First-principles data

bare monoclinic ZrO2(-111), Cl atom (bonded to 2 Zr of the surface) of reacted SiMe2Cl2 (split into C2H6ClSi (on O and Zr) and Cl (on Zr)), coverage 0.75 per nm² by PBEsol ΔSCF on r2SCAN+rVV10 geometries (remark: its lab check passed, but had no case like this; other products may be lower) → Cl 2p3/2 BE (vs. E_vac of the adsorbate-free surface, one-point calibration to experiment) 203.42 eV
bare, unpassivated (001) surface of the C54 polymorph of TiSi₂, Br atom (bonded to Ti of the surface; one of 2 alike) of reacted SiBr4 (split into Br2Si (on Si and Ti) and 2 × Br (on Ti)), coverage 0.64 per nm² by r2SCAN on r2SCAN+rVV10 geometries (remark: the thin slab distorts; the surface is metastable, as it has a lower form; other products may be lower) → ground-state QTAIM charge of Br -0.59 e, net Bader charge of the core-ionized bromine atom, core-hole charge included 0.01 e, number of electrons gained by the adsorbate on core-hole formation from Bader analysis, which overestimates the charge transfer 0.54
amorphous In-Ga-Zn-O (In:Ga:Zn = 5:1:6), O atom (bonded to 3 In; 2.71 Å from the defect) at an O vacancy holding one H (charge +1; as H on metal; the missing O was bonded to 3 In; nearest metals In at 2.1 Å, In at 2.3 Å, In at 2.5 Å, Zn at 3.4 Å and In at 3.5 Å) by LAK on r2SCAN geometries (remark: such values missed their lab check; a learned potential made the glass) → nuclear quadrupole coupling constant C_Q of ¹⁷O 2.79 MHz
3C-GaP, As in an interstitial position (Asᵢ) by HSE06 (remark: a lower state may be missing; the guest may have taken a host atom's site; this method missed its lab check on levels) → Franck-Condon shift dFC for capture of a hole by a center of charge -1 0.27 eV, mean phonon energy of the q → q + 1 hole-capture transition with q = -1 29 meV, classical energy barrier for hole capture by multiphonon emission at charge -1 1.13 eV
a-InZnO (In:Zn = 2:1), In atom (bonded to 6 O at 2.07 to 2.30 Å), defect-free, quenched sample 6 by LAK on r2SCAN geometries (remark: such values missed their lab check, which had only other elements; a learned potential made the glass; the sign means little, as η is near 1) → C_Q(¹¹⁵In) 144 MHz
hydroxylated α-cristobalite SiO₂(101) (single silanols, 4.9 OH/nm²), band of the B-O stretch of O bonded to B and Si (mixed with the B-O stretch of O bonded to B and Hf; one mode per cell) at the reacting site after the step B-O-H* + HfCl4 → B-O-HfCl3* + HCl (earlier: BCl3 binds at O-H and loses Cl as HCl, then H2O replaces the grafted group's Cl with OH, releasing HCl (twice)), 1.6 nm² cell by r2SCAN+rVV10 (remark: the product may have lower forms) → mean bond length ⟨r⟩ of the stretching bonds 1.348 Å, axial component of the bond's Cartesian interatomic force constant 30.7 eV/Å², contribution of the assigned motion to the band 55 %
TaN (P6̄2m), ε-phase structure, in tension along [10-10], other stresses relaxed by r2SCAN → deformation energy ΔE at 1% strain in tension 1.6 meV/atom, deformation energy ΔE at 2.5% strain in tension 9.8 meV/atom, deformation energy ΔE at 5% strain in tension 37.6 meV/atom, deformation energy ΔE at 7.5% strain in tension 80.9 meV/atom, deformation energy ΔE at 10% strain in tension 137.2 meV/atom, deformation energy ΔE at 12.5% strain in tension 203.8 meV/atom
amorphous In-Ga oxide (In:Ga = 1:1), In atom (with a share of the trapped electrons; neighbours O at 2.13, 2.14, 2.24 and 2.35 Å; nearest metal In at 2.79 Å; 2.84 Å from the defect) at interstitial H (charge -1; as a hydroxyl; nearest metals Ga at 2.6 Å, In at 2.7 Å, In at 2.9 Å, In at 2.9 Å and Ga at 2.9 Å) by r2SCAN (remark: not checked against measurements; a learned potential made the glass; metals trap two of the electrons, and in HSE06 such forms are almost never as stable as charge +1; without the cell's charged background, about 0.2 eV higher per unit of positive charge; with the core hole its sign may differ) → initial-state ΔBE(In 1s) vs. the In mean in the defect-free film 0.28 eV, initial-state In 1s core-level binding energy shift relative to the same atom in the defect-free structure 0.19 eV
near-interface V_Ge in a SiO₂/Si₀.₇₅Ge₀.₂₅(001) stack (Si₀.₇₅Ge₀.₂₅ strained to the Si lattice), 4.7 Å into the Si0.75Ge0.25 from interface 2, at a site bonded to 1 Ge + 3 Si by r2SCAN (remark: one site in one model; one charge is only metastable; the defect moves or rebonds away from this site; not converged with the cell's size; the same calculation in HSE06 missed its lab check) → trap energy ET − EV for the -1/-2 transition, with respect to the Si₀.₇₅Ge₀.₂₅ valence band 0.60 eV
low-density a-InGaZnO₄ (5.24 g/cm³) with interstitial H, 168-atom sample no. 5 by DD-PBE0 + transition-state theory with r2SCAN prefactors (remark: a learned potential made the glass; the activation energy is too high, to judge by measurements) → trap-limited defect diffusivity at 100 °C as log10(D in cm²/s), EF at the CBM, trapping in charge state -1 -18.9, trap-limited defect diffusivity at 200 °C as log10(D in cm²/s), EF at the CBM, trapping in charge state -1 -15.0, trap-limited defect diffusivity at 300 °C as log10(D in cm²/s), EF at the CBM, trapping in charge state -1 -12.5, trap-limited defect diffusivity at 400 °C as log10(D in cm²/s), EF at the CBM, trapping in charge state -1 -10.7
a-In₂O₃, O atom (neighbours In at 2.10 Å (which has 6 O), In at 2.15 Å (6 O), In at 2.18 Å (5 O), In at 2.45 Å (6 O); 2.57 Å from the defect) at interstitial H (charge -1; as H on metal; nearest metals In at 1.9 Å, In at 2.0 Å, In at 2.8 Å, In at 3.3 Å and In at 3.6 Å) by LAK on r2SCAN geometries (remark: such values missed their lab check; a learned potential made the glass; usually not the lowest form at this charge) → nuclear quadrupole coupling constant C_Q of ¹⁷O 3.05 MHz, asymmetry ηQ of the quadrupole coupling tensor 0.68
SiOCN glass (H atomic fraction 11%, model stoichiometry Si₄₀O₄₀N₁₈C₁₀H₁₄), reaction Si-O + HBr → Si-Br + H-O of one molecule with one Si-O bond, at one 1.63 Å bond picked for a low transition state, with the attacked Si bonded to 4 O, and the leaving O to 2 Si at an angle of 156° to the bond, at the transition state by r2SCAN+rVV10 (remark: the glass is a bond-switching model) → Bader charge on the attacked Si atom 3.16 e, Bader effective charge of the departing O atom -1.52 e, q_Bader(Br of the molecule) -0.65 e, Bader charge q(H) of the transferred atom 0.62 e
a-InZnO (In:Zn = 1:3), Zn atom (bonded to 4 O; 2.57 Å from the defect) at an O vacancy holding two H (charge +2; as one H on metal and a hydroxyl; the missing O was bonded to 4 Zn; nearest metals Zn at 1.9 Å, Zn at 1.9 Å, Zn at 2.1 Å, Zn at 3.2 Å and Zn at 3.4 Å) by LAK on r2SCAN geometries (remark: such values missed their lab check; a learned potential made the glass) → nuclear quadrupole coupling constant C_Q of ⁶⁷Zn 26.2 MHz
regular (non-defect) N atom near the Si₄O₅N₂-on-Si(001) interface, 0.6 Å into the Si from interface 1, total charge +1, reaction: H in a bond of the channel → H on the interface's N by HISS (remark: one path at one site in one model; not checked against measurements) → forward activation energy 1.58 eV
complex of one oxygen vacancy and 2 fluorine atoms near the interface of orthorhombic-phase Hf₀.₅Zr₀.₅O₂(100) on amorphous Al₂O₃, 0.0 Å into the amorphous Al2O3 from interface 1 by HISS (remark: one site in one model; shallow levels aren't counted; includes a wider rearrangement of the stack) → q_stable at EF = E_VBM of orthorhombic Hf₀.₅Zr₀.₅O₂ 2 e, q_stable at EF = E_CBM of orthorhombic Hf₀.₅Zr₀.₅O₂ -2 e
o-HfO₂ (Pca2₁), N–H complex (N_O–Hᵢ), charge -1, spin 1/2, on the O site with 3 Hf at a mean 2.10 Å, about C1 symmetry, nucleus: O with 1 H at 2.00 Å and 4 Hf at 2.12 to 2.24 Å, 2.21 Å from the atom with the most spin by HSE06 (remark: this charge is never the stable one; the electron may be partly the host's own) → ¹⁷O isotropic hyperfine coupling constant -12.2 MHz, uniaxial hyperfine constant b of the oxygen-17 nucleus (A∥ = a + 2b) -5.79 MHz, Voronoi spin population of the atom 0.086 electrons, atomic s spin population ρs (PAW sphere) 0.001 electrons, spin-up minus spin-down p occupation in the atom's PAW sphere 0.019 electrons
ScAl (Pm3̄m), Au diffusion via vacancies, on Sc's site, paired with a vacancy of Sc by r2SCAN (remark: this method missed its lab check; the whole cell distorts, so it may depend on the cell's size; an upper bound) → Q at fixed vacancy concentration 1.12 eV
a single Rh adatom on two layers of pseudomorphic Rh on Cu(111) by RPBE (remark: the same calculation in r2SCAN+rVV10 missed its lab check on metal adatoms; the adatom is partly embedded, or the surface buckles under it; the added element's arrangement is assumed) → Ead, free-atom reference (negative for exothermic adsorption) -3.688 eV
ZB InP, Ba incorporated on the In sublattice (Ba_In), charge -1, no free-carrier scattering, 1e20 defects/cm³ by r2SCAN + T-matrix and Boltzmann transport (remark: this method missed its lab check on dopants that give free carriers; the defect's scattering is probably a little low; rough, as an atom is too loosely held to be harmonic; its structure depends on the supercell's size) → lattice thermal conductivity at 300 K with a boundary scattering length of 20 nm 3.58 W m⁻¹ K⁻¹, lattice thermal conductivity at 300 K with a boundary scattering length of 100 nm 7.41 W m⁻¹ K⁻¹, lattice thermal conductivity at 300 K with a boundary scattering length of 1000 nm 12.3 W m⁻¹ K⁻¹
an antiparallel bilayer of GaSe-type AlSe on PtSe2 sliding from AbC AccA to AbC BaaB stacking, sites lettered from the bottom, anions in capitals, strained to a common lattice by optB86b-vdW (remark: not checked against measurements; sensitive to the choice of valence shells) → interlayer binding energy (in AbC BaaB stacking) 20.41 meV/Å², energy barrier to sliding out of AbC BaaB stacking 17.97 meV per unit cell, sliding barrier per area (out of AbC BaaB stacking) 1.491 meV/Å², sliding barrier height leaving AbC AccA stacking 16.90 meV per unit cell, peak interlayer shear stress (out of AbC BaaB stacking) 341 MPa
aqueous equilibrium [Sc(H2O)7]³⁺ + Br⁻ ⇌ [ScBr(H2O)5]²⁺ + 2 H2O by ωB97M-V/SMD//B3LYP-D4 with no outer waters (remark: this method missed its lab check; the method's mean absolute error on like measurements is 9.3 log units) → log10 K_assoc at T = 25 °C 5.4, standard free energy of reaction (ΔG°_r, 25 °C) -30.7 kJ mol⁻¹
Zn solute atom in the Σ9 (114)/[11̄0] symmetric tilt GB of face-centred cubic Ir, one solute atom per 1.25 nm² by PBEsol (remark: only its sign in r2SCAN was checked against measurements; the parted cell's thin grains changed as it relaxed) → Rice-Wang change in work of separation per solute atom, solute left in its as-cleaved position (negative if embrittling) -0.66 eV
interstitial H atom close to the interface of amorphous HfO₂ with single-layer WS₂, 0.4 Å into the monolayer WS2 from interface 1, bonded to 1 O at charge +1, bonded to 1 Hf at charge -1 by TASK (remark: one site in one model; one charge is only metastable; its depth differs with its charge; the same calculation in HSE06 missed its lab check) → +1/-1 transition energy above the valence-band top of single-layer WS₂ 2.23 eV
pristine niobium (110) substrate, Cl atom (bonded to 3 Nb of the surface) of the adsorbed product of the step MoCl5 → MoCl4* + Cl*, coverage 0.81 per nm² by r2SCAN on r2SCAN+rVV10 geometries (remark: the product may have lower forms) → ground-state QTAIM charge of Cl -0.74 e, net Bader charge of the core-ionized chlorine atom, core-hole charge included -0.16 e, number of electrons gained by the adsorbate on core-hole formation from Bader analysis, which overestimates the charge transfer 0.48